Simulation summary

Calculations on Sn3Se2S4 (Cm, #8) with r²SCAN+D3(BJ) yield a direction-averaged hole mass mh (harmonic mean) of 0.650 mₑ and a mixing energy relative to SnS2 and SnSe2 in the R-3m structure of 7.940 meV atom⁻¹.

With r²SCAN, we obtain for Cd substituting for W in wolframite-type MgWO4 (P2/c) (1 in 4) a cell length a of 4.667 Å, a b-axis lattice constant of 5.736 Å, a c lattice constant of 5.097 Å, an average bond length at the dopant site (6 nearest neighbors) of 2.153 Å and a volume change per atom of 4.061 %.

Calculations on a neutral zinc-site vacancy (next to 4 S) in Zn2CdS2Se (R3m, #160) (relative to the pure elements, supercell of 24 atoms) with PET-MAD-S 1.6 (machine-learned potential) yield a formation enthalpy of 4.02 eV.

With r²SCAN, we obtain for Ni8IrTa2 (C2/m, #12) a mean atomic volume of 12.0 A^3/atom.

Calculations on a neutral platinum-site vacancy (site 3 of 3) in Ni6Pt5V (Immm, #71) (relative to the pure elements, supercell of 36 atoms) with TM (remark: doubtful: it includes the strain energy of another functional's geometry) yield a formation enthalpy of 2.60 eV.

With GGA-PBEsol, we obtain for the (110) face of InAgLaMg (F-43m, #216) (10.3 Å thick film) a WF of 3.58 eV.

With TM, we obtain for Zn3RuZr2 (R-3m, #166) an electronic density of states near the Fermi level (within about 0.4 eV) of 0.878 states/eV per atom.

With HSE, we obtain for the (001) face of AlGa2InO6 (C2/c, #15) (10.4 Å thick film) a calculated minimum direct energy gap of 3.305 eV.